Computed values

| Formula | Space group | Method | N(E) within ~0.4 eV of E<sub>F</sub> [states/eV per atom] |
|---|---|---|---|
| trigonal V<sub>3</sub>Mo<sub>3</sub>Al<sub>2</sub>C<sub>4</sub> | No. 164 | r2SCAN | 0.659 |